First-principles data

At the DFT (r2SCAN) level, Na4AgF4Br (Cm) (remark: doubtful: the cell and its end members may not have kept one structure) shows a mixing energy relative to Ag5F4Br and Na5F4Br in the I4/m structure of 4.971 meV per atom.